Task: estimate the r2SCAN result for Hf2CP [P63/mmc].
Answer: interband ε2 (3 eV) 18 and interband ε2 (5 eV) 8.9

Task: estimate the r²SCAN+U result for triclinic MnIn$_2$VCl$_6$ [P-1, no. 2].
Answer: nearest neighbours (V–Cl) 2.50 Å, nearest neighbours (Mn–Cl) 2.52 Å and nearest neighbours (In–Cl) 3.24 Å